DFT results

Calculations on ZrHfSi$_2$O$_8$ (I$\bar{4}$m2) (at 600 kelvin) with DFT-r2SCAN yield a median mean free path (MFP) of heat-conducting phonons of 28 nm, a κ-weighted median phonon speed of 3.8 km s⁻¹ and a median lifetime of heat-carrying phonons of 6.8 ps.

With r2SCAN+U, we obtain for NiTeO$_4$ (Imma) (at 600 kelvin) a median mean free path (MFP) of heat-conducting phonons of 22 nm, a κ-weighted median phonon speed of 3.2 km s⁻¹ and a median lifetime of heat-carrying phonons of 7.4 ps.